Computed values

BaCaMg [I4mm]
functional: r²SCAN
ρ(300 K): 47 uOhm cm

corundum-type V2O3 [R-3c], +2.4% uniaxial strain along [0001]
functional: SevenNet-0 (machine-learned potential)
lowest optical-branch frequency at the BZ center (negative for an imaginary mode): 93.07 cm⁻¹